DFT results

[HSE06] ScMgRhSn (space group #216): calculated Eg = 0.53 eV
[HSE06] Li4AgBr5 (space group P3m1): calculated Eg = 3.46 eV
[r2SCAN+U] NiPdAlF6 (space group #15): calculated Eg = 1.19 eV
[r²SCAN] Sc3BC3 (space group #63): calculated Eg = 0.00 eV
[r²SCAN] Zr4SnSbN2 (space group #187): calculated Eg = 0.00 eV
[HSE06] Ba3CaCuSi6O17 (space group #40): calculated Eg = 4.41 eV
[HSE06] SrRhIrP2 (space group P3221): calculated Eg = 0.62 eV
[HSE06] C4H12AuN (space group #129): calculated Eg = 3.82 eV
[HSE06] K3NaIr2O9 (space group #194): calculated Eg = 0.72 eV
[HSE06] Sc3AlC3 (space group #51): calculated Eg = 0.00 eV
[HSE06] BaSnP2Se8 (space group P-3): calculated Eg = 0.63 eV
[HSE06] Ti4SnO10 (space group P-1): calculated Eg = 3.45 eV
[HSE06] BaAs2S4 (space group P21/c): calculated Eg = 2.17 eV
[HSE06] LaAcCu2Ge2 (space group #164): calculated Eg = 0.00 eV
[r²SCAN] LaYCu2As4 (space group #99): calculated Eg = 0.00 eV
[r2SCAN+rVV10] H2S (space group I41/acd): calculated Eg = 3.52 eV
[HSE06] TbErI6 (space group #5) (remark: 4f levels left out): calculated Eg = 3.55 eV
[HSE06] RaCrS2 (space group #129): calculated Eg = 1.16 eV
[r²SCAN] RbPuNbO6 (space group C2): calculated Eg = 1.32 eV
[HSE06] CaPdSi (space group P213): calculated Eg = 0.00 eV
[HSE06] Sb2O3 (space group Fd-3m): calculated Eg = 4.14 eV; vs expt.: band gap = 4.2 eV (senarmontite)
[r²SCAN] Sc5Ir4Au (space group #123): calculated Eg = 0.00 eV
[r²SCAN] Pt6SnBi (space group #123): calculated Eg = 0.00 eV
[r²SCAN] Pt5Zn4Al (space group P4/mmm): calculated Eg = 0.00 eV